Calculated properties

PBEsol on HSE06 geometries predicts that interstitial H next to interstitial H in hexagonal La₂O₃ (charge -1, spin 1/2, about C2 symmetry, nucleus: O with 4 La at 2.30 to 2.43 Å and 2 H at 2.46 to 2.55 Å, 2.46 Å from the atom with the most spin, mean of 2 alike) (remark: this charge is never the stable one) has an a_iso(¹⁷O) of -8.60 MHz, an anisotropic ¹⁷O hyperfine coupling constant b (A∥ = a + 2b) of -9.39 MHz, a ¹⁷O nuclear quadrupole coupling e²Qq/h of 1.32 MHz and a spin-up minus spin-down electron count in the atom's Voronoi cell of 0.058 electrons.

HSE06 on r2SCAN geometries gives an O atom (bonded to 3 In and 1 Ga at 2.07 to 2.23 Å) in amorphous In-Ga oxide (In:Ga = 2:1) (defect-free, quenched sample 2) (remark: such values missed their lab check; a learned potential made the glass) a ¹⁷O NMR quadrupolar coupling parameter C_Q of -2.34 MHz.

LAK on r2SCAN geometries predicts that β-Ga2O3 (C2/m) with Sn on 2.5% of the Ga sites (9.5×10²⁰ cm⁻³) (periodic array of neutral dopants, site beside 6 O, at the undoped r2SCAN lattice, no spin-orbit coupling) (remark: the same calculation in HSE06 missed its lab check) has a Fermi level position with respect to the valence band edge (E_F − E_v) of 4.212 eV, an optical band gap widening of 0.970 eV, a conduction-electron optical mass m_opt of 0.428 m0 and a plasma energy E_p without background dielectric screening of 1.75 eV.

r2SCAN on r2SCAN+rVV10 geometries predicts that a Mo atom (in F5Mo; bonded to 5 F, and to C of the surface) of reacted MoF6 (split into CH3F5Mo (with CH3 from the slab, with no bond to the surface) and F (on Si)) on amorphous SiO2 with 2.1 OSiMe3 and 2.1 OH per nm² (areal coverage of 0.69 per square nanometer) (remark: one small patch, and a learned potential made the glass; the surface is metastable, as it has a lower form; other products may be lower) has a ground-state QTAIM charge of Mo of 2.87 e.

B2GP-PLYP-D3(BJ)//ωB97X-D3(BJ) predicts that the gas-phase dissociative electron attachment e⁻ + WClBr2 → WClBr⁻ + Br (remark: not checked against measurements; a ground state's spin is unsure) has a 0 K thermochemical threshold energy of 2.07 eV.

scalar-relativistic r2SCAN gives the Ta + Os system (two neutral atoms in free space) (lowest electronic state identified) an energy separation of the two lowest-lying electronic configurations found at an internuclear distance of 0.45 Å of 0.60 eV, an energy separation of the two lowest-lying electronic configurations found at an internuclear distance of 0.5 Å of 0.09 eV, an energy separation of the two lowest-lying electronic configurations found at an internuclear distance of 0.6 Å of 0.75 eV, an energy separation of the two lowest-lying electronic configurations found at an internuclear distance of 0.7 Å of 0.61 eV, an energy separation of the two lowest-lying electronic configurations found at an internuclear distance of 0.8 Å of 0.39 eV and an energy separation of the two lowest-lying electronic configurations found at an internuclear distance of 0.9 Å of 0.05 eV.

r2SCAN+rVV10 gives brookite TiO2 with 1 Al for Ti and 1 V for Ti in 16 formula units (lowest-energy configuration found, zero stress, space group P1) (remark: not checked against measurements; the brookite cell's phonons weren't tested) an avg. bond distance for Ti of 1.937 Å, an effective coordination number of Ti of 5.7, an avg. bond distance for V of 1.817 Å, an effective coordination number of V of 4.8, an avg. bond distance for Al of 1.901 Å and an effective coordination number of Al of 6.

HSE predicts that oxygen vacancy near the a-ZrO₂/a-Al₂O₃ interface (mixed Al/Zr coordination (1 Al, 2 Zr), 0.3 Å inside a-Al₂O₃ from interface 2) (remark: one site in one model; the defect moves or rebonds away from this site; not converged with the cell's size; a lower structure may be missing; this method missed its lab check) has a thermodynamic transition level ε(+2/0) relative to the valence band maximum of amorphous ZrO₂ of 4.60 eV, a conduction band minimum of amorphous ZrO₂ minus the (+2/0) charge transition level of 0.47 eV, a thermodynamic transition level ε(+2/0) relative to the valence band maximum of amorphous Al₂O₃ of 4.21 eV and a conduction band minimum of amorphous Al₂O₃ minus the (+2/0) charge transition level of 1.23 eV.

ωB97X-D3(BJ) predicts that gaseous FeO(OH)2 (name: dihydroxooxoiron) has a Hirshfeld partial charge on iron of 0.64 e, a Hirshfeld charge q of the O atom bonded only to the central Fe of -0.29 e, a charge on each hydroxyl ligand (Hirshfeld) of -0.17 e, an integrated spin density on the Fe atom (Hirshfeld partitioning) of 3.13, a Hirshfeld spin population of the monatomic O ligand on the central Fe of 0.55 and a Hirshfeld spin population ρ_s of each hydroxo group of 0.16.

ωB97M-V//ωB97X-D3(BJ) gives the gas-phase dissociative electron attachment e⁻ + In(AsH3) → In⁻ + AsH3 (remark: not checked against measurements; an atom's spin-orbit lowering may be too small) a 0 K thermochemical threshold energy of -0.27 eV.

rev-vdW-DF2//r2SCAN+rVV10 gives CF₃COOH on Si(111) whose top Si atoms each carry one H (coverage 0.87 per nm², reacted: C2H2O2F3 (with H from the surface, on Si)) (remark: not checked against measurements; other products may be lower) a ΔE_ads, reactive, from the gas phase (exothermic < 0) of -1.30 eV.

ωB97M-V//ωB97X-D3(BJ) gives the gas-phase dissociation GeH2(iBu)⁻ → GeH(iBu) + H⁻ (remark: not checked against measurements) a dissociation energy (T = 0 K) of 3.06 eV.

r2SCAN-D4//ωB97X-D3(BJ) predicts that the gas-phase dissociative ionization e⁻ + Ga(EtCp)Me → Ga(EtCp) + CH3⁺ + 2 e⁻ (remark: not checked against measurements) has a 0 K thermochemical threshold energy of 10.46 eV.

r2SCAN+rVV10 predicts that monoclinic HfO₂, space group P21/c, with La on 6.25% and Ta on 6.25% of cation sites (Hf₂₈La₂Ta₂O₆₄ SQS supercell, one configuration, matched to the polar phase's (001) plane at 0% biaxial strain, own lowest-energy orientation) (remark: not checked against measurements) has a mean strain-clamped static permittivity, electronic plus ionic of 18.8, a static permittivity normal to the film at fixed strain, with its long axis along the film's normal and its twofold axis in the film's plane of 15.6, an orientationally averaged ε_∞ of 4.67, a lowest principal low-frequency permittivity at constant strain, electronic plus ionic of 15.2, an intermediate principal static κ at fixed strain of 20.2 and a largest principal static relative permittivity ε^S of 20.9.

r2SCAN+rVV10 gives wurtzite GaN with Lu on 8.33% of the cation sites ((0001) film at +1% biaxial strain, one quasi-random Ga44Lu4N48 cell) a density (ρ) of 6.481 g/cc, an effective polar phonon frequency perpendicular to the c axis of 530 cm-1 and an effective polar phonon frequency along c of 497 cm-1.

binary-encounter-Bethe (BEB) theory on Hartree-Fock orbitals with an ωB97M-V threshold predicts that gaseous CoOF2 (name: difluorooxocobalt) (remark: not checked against measurements; its ionization threshold is unsure; Hartree-Fock's electronic state may differ from DFT's) has a total electron-impact ionization cross section at 200 eV of 5.31 Å², a total electron-impact ionization cross section at 500 eV of 3.70 Å² and a total electron-impact ionization cross section at 1000 eV of 2.42 Å².

r2SCAN+rVV10 predicts that the etch step (*N)2(*NH)TiF + H2O(g) → (*N)2TiF(OH)···*NH2 (H2O adding across the Ti-N back bond (to *NH); Ti in place of the reacting Si atom) on (0001) surface of β-Si₃N₄ terminated by NH₂ (6.0 nm⁻²) and NH (6.0 nm⁻²) (cell area 1.50 nm²) has a slab valence band maximum (VBM) including surface states, relative to vacuum, before reaction of -4.51 eV, a vacuum-aligned LUMO level of the starting slab of -1.59 eV and a change in outward dipole moment per cell from the initial surface to the transition state of -0.09 e Å.

ωB97M-V with measured sublimation enthalpies gives the reaction RuH2(PF3)4(g) + 2 O2(g) → Ru(s) + 4 POF3(g) + H2(g) (remark: this method missed its lab check) a ΔH_298K for the reaction of -9.63 eV.

binary-encounter-Bethe (BEB) theory on Hartree-Fock orbitals with an ωB97M-V threshold predicts that gaseous SeH(NCO) (name: hydrido(isocyanato)selenium) (remark: not checked against measurements) has a total electron-impact ionization cross section at 10 eV of 0.125 Å², a total electron-impact ionization cross section at 12 eV of 0.490 Å², a total electron-impact ionization cross section at 15 eV of 1.26 Å², a total electron-impact ionization cross section at 20 eV of 2.80 Å², a total electron-impact ionization cross section at 30 eV of 5.34 Å² and a total electron-impact ionization cross section at 50 eV of 7.54 Å².

a mean-field microkinetic model on RPBE//rev-vdW-DF2 (worse than guessing on published processes) gives thermal Rh ALD on Rh(111) (Rh(hfac)(CO)₂/purge/O₂/purge/CH₃OH/purge) (doses: 10 Pa for 2 s then 100 Pa for 10 s then 100 Pa for 10 s, with 5 s purges, hfac: hexafluoroacetylacetonate) (remark: this model missed its lab check; the model has no sink for the precursor's carbon, so any that stays limits growth; no growth of Rh, with solid C favoured; that may be false, as this functional puts deposition too far uphill) a net growth per cycle (GPC) of Rh at 100 °C of 0.00 atoms/nm².

r²SCAN gives TiSi2 (Fddd) (C54 structure, axes b < a < c, in biaxial tension in (100), equal strains in the plane, free along its normal) (remark: past the first instability in r2SCAN) a perpendicular strain ε_⊥ at an in-plane biaxial strain of 10% of -1.6 %, a perpendicular strain ε_⊥ at an in-plane biaxial strain of 12% of -2.4 %, a perpendicular strain ε_⊥ at an in-plane biaxial strain of 14% of -3.5 % and a perpendicular strain ε_⊥ at an in-plane biaxial strain of 16% of -6.2 %.

HSE predicts that SrAg₂Si₂ (I4/mmm) (DFT-r2SCAN optimised crystal structure) has a product of bulk resistivity and electron mean free path for current along a, with constant mean free path of 17.5 ×10⁻¹⁶ Ω m², a (ρ₀λ)_c, constant mean free path of 12.7 ×10⁻¹⁶ Ω m² and a ρ_0λ from the directionally averaged conductivity in the constant-mean-free-path approximation of 15.5 ×10⁻¹⁶ Ω m².

GGA-PBEsol predicts that the (223) face of NiSi₂ (unreconstructed fluorite lattice, miscut from (111), terraces capped by a whole Si-Ni-Si triple layer, second most favourable edge in PBEsol with chemical potentials halfway between their limits, 5-coordinate Si as the most undercoordinated atom, 1 additional Si atom per repeat compared with the bulk and terraces) (remark: not checked against measurements) has a surface formation energy (chemical potentials midway between the pure elements' limits) of 1.45 J/m^2.

RPBE gives an O vacancy near the interface between amorphous Al₂O₃ and bixbyite In₂O₃(001), Al₂O₃ on top (4.8 Å into the bixbyite In2O3 from interface 2, total charge 0, reaction: the O vacancy + H2 → 2 H on its cations) (remark: one path at one site in one model; not checked against measurements) a forward activation energy of 0.70 eV, an energy of the transition state relative to the final state of 1.20 eV and a total-energy change from initial to final state of -0.50 eV.

RPBE predicts that the Si adatom on Si-terminated C49 ZrSi2(021) (top atoms shifted to the lowest form found in the cut's own cell) (remark: the same calculation in r2SCAN missed its lab check on pure metals' adatoms; a lower path may exist; uses lower magnetic states in which it wasn't relaxed) has a migration barrier across [100] of 0.89 eV and an E_a of diffusion ⊥ [100], formation energy included, stoichiometric crystal at 300 °C of 1.10 eV.

r²SCAN gives an O atom (bonded to 3 In and 1 Zn; to 2 In and 2 Zn without the defect; 2.50 Å from the defect) at an O vacancy (charge +2; the missing O was bonded to 2 In and 2 Zn; nearest metals Zn at 1.9 Å, In at 2.2 Å, In at 2.3 Å, Zn at 2.6 Å and Ga at 3.2 Å) in a-In–Ga–Zn–O with cation ratio In:Ga:Zn = 5:1:6 (remark: such values missed their lab check; a learned potential made the glass; the sign means little, as η is near 1) a ¹⁷O NMR quadrupolar coupling parameter C_Q of 2.30 MHz and an EFG asymmetry parameter η of 0.90.

r2SCAN+rVV10 predicts that a free-standing (010) film of 7 cation layers cut from polar orthorhombic (Pca21) HfO2 (polar axis c, bare) (remark: not checked against measurements; the k-mesh can miss a band edge) has an IP (surface with the higher vacuum level) of 7.44 eV, an ionisation energy I measured to the lower of the slab's two vacuum levels of 7.22 eV, an electron affinity of the surface with the higher vacuum level of 3.12 eV, an EA (lower-vacuum-level face) of 2.91 eV and a theoretical E_gap (counting any surface states) of 4.32 eV.

r2SCAN+rVV10 gives the non-polar Pbcn phase of HfO₂ with 3.12% of the cations replaced by Mg and 1.56% of the O sites vacant for charge compensation (Hf₃₁MgO₆₃ SQS supercell, one configuration, matched to the polar phase's (111) plane at +3% biaxial strain, own lowest-energy orientation) a mean atomic charge of Mg from Bader analysis of 1.76 e, a mean atomic charge of Hf from Bader analysis of 2.74 e and a mean atomic charge of O from Bader analysis of -1.37 e.

r²SCAN predicts that a Zn atom (bonded to 4 O at 1.93 to 2.04 Å) in a-In–Ga–Zn–O with cation ratio In:Ga:Zn = 2:1:2 (defect-free, melt-quenched sample 2) (remark: such values missed their lab check; a learned potential made the glass) has a ⁶⁷Zn NQCC (C_Q) of 15.1 MHz and an EFG asymmetry parameter η of 0.64.

harmonic transition-state theory on r2SCAN+rVV10//rev-vdW-DF2 predicts that Al(CH₃CH(CH₂)CH₃)2 + RhCl(CO)₂ → Al(CH₃CH(CH₂)CH₃)2Cl + Rh(CO)₂ (all species adsorbed, RhAl(110), Al/Rh termination) (remark: the same calculation in rev-vdW-DF2 missed its lab check on barriers) has a log10 of the site-normalized forward rate constant in s⁻¹ at unit coverages, 200 °C of 7.7, a log10 of the site-normalized forward rate constant in s⁻¹ at unit coverages, 300 °C of 8.5 and a log10 of the site-normalized forward rate constant in s⁻¹ at unit coverages, 400 °C of 9.1.

PBE0-D3(BJ)/SMD//B3LYP-D4 with 12 explicit outer waters gives ligand exchange between [WO₃(OH)]⁻ and H₂O₂ yielding [WO₂(O₂)(OH)]⁻ and H₂O in aqueous solution (ligand, in any protonation state: peroxide) (remark: not checked against measurements, and ωB97M-V/SMD's mean absolute error on binding constants is 1.8 log units) a logarithmic equilibrium constant log K at 25 °C of 3.0.

r2SCAN with a full core hole gives an O atom (of a hydroxyl; neighbours Ga at 1.92 Å (which has 4 O), Zn at 1.96 Å (4 O), Zn at 2.39 Å (5 O); H at 0.974 Å; 0.97 Å from the defect) at interstitial H (charge +1; as a hydroxyl; nearest metals Zn at 2.3 Å, Ga at 2.4 Å, Zn at 2.8 Å, Zn at 2.9 Å and Zn at 3.1 Å) in amorphous InGaZnO4 of low density (5.53 g/cm³) (1 eV broadening, energy scale calibrated to ZnO's measured peak) (remark: such values missed their lab check; a learned potential made the glass) an O K-edge absorption onset at a cross section of 0.25 Mb of 534.16 eV, a centroid energy of the O K-edge absorption spectrum between 528 and 548 eV of 539.50 eV, a location of the 1st of 2 maxima in the O K-edge absorption cross-section of 536.2 eV and a hν at the 2nd of 2 O K-edge absorption maxima of 539.5 eV.